Calculated properties

Compound	Space group	System	Functional	Result	experimental value
ordered GaP0.5As0.5	Cm	biaxial ε∥ = +4.5%, (001) plane	PBE	average volume per atom 23.6 Å3/atom	-
Cd4SSeTe2	P3m1	-	MACE-MPA-0 (machine-learned potential)	average volume per atom 32.5 Å3/atom	-
full-Heusler MnRh2Ge	-	-	PBEsol	net magnetization 1.18 μB/atom	saturation moment per atom = 1.07 μB (L2_1)
L12 Fe3Pt	-	-	PBEsol	average DOS within approximately ±0.2 eV of the Fermi level 1.035 states/eV per atom; spin polarization near EF -56.35 %; largest single-site spin moment (m_max) 2.676 Bohr magnetons	ordered moment = 2.7 μB (Cu3Au type, for Fe, 4.2 K, atomically ordered)
M'-type YTaO4	-	biaxial ε∥ = -1.5%, (001) plane	PBEsol	effective mass of electrons 1.74 m0	-
ordered Ga0.5Al0.5P0.25As0.75	Cm	+2% axial strain along [100] at fixed cross-section	r2SCAN	effective mass of electrons 0.11 m0	-
Ge1 Si3 Sn2	Imm2	biaxial ε∥ = +1%, (001) plane	GFN1-xTB (tight binding)	E_strain 1.229 meV/atom; mean biaxial stress (tension positive) 0.848 GPa	-
Rb2Ge2Br3I3	Cm	on the lattice of Cs2Ge2Br3I3	PBEsol	average nearest-neighbor distance 2.906 Å; average distance from the Rb site to its 12 nearest neighbors 4.058 Å	-